First-principles data

Task: estimate the r²SCAN result for Pt5Zn2Al [Pbam].
Answer: volume 14.5 Å³ per atom